First-principles data

1. step in which adsorbed CCHCCHCH(C)O and adsorbed O react to give adsorbed CCHCCCH(C)O and adsorbed OH on Ru(10$\bar{1}$5): r2SCAN+rVV10//rev-vdW-DF2 (remark: not checked against measurements) reaction energy at infinite separation of the adsorbed species 0.41 eV
2. elementary step *HI + *O → *OH + *I on the Si-terminated (011) surface of PtSi (lattice parameters b < a < c): rev-vdW-DF2 (remark: not checked against measurements; the surface itself rearranges) reaction energy at infinite separation of the adsorbed species -2.38 eV
3. amorphous Al2O3 with 7.2 OH per nm², reaction MoF6 → MoF5* + F* at a full inhibitor layer of bis(dimethylamino)dimethylsilane (bound by SiMe2(NMe2)2 + H* → SiC4H12N* + C2H7N; 1.8 per nm²), 1.11 nm² cell: rev-vdW-DF2//r2SCAN+rVV10 (remark: not checked against measurements; in the adsorbed product the ligand only bridges to the surface; one patch of a glass that a learned potential made; other bonds change too; the slab has a lower form) energy change of reaction from isolated reactants to adsorbed products -1.93 eV
4. the reaction Si2Cl6* → SiCl2SiCl3* + Cl* on Si-terminated C49-TiSi2(021) (axes a < c < b): optB88-vdW//rev-vdW-DF2 (remark: not checked against measurements) reaction energy at infinite separation of the adsorbed species -1.14 eV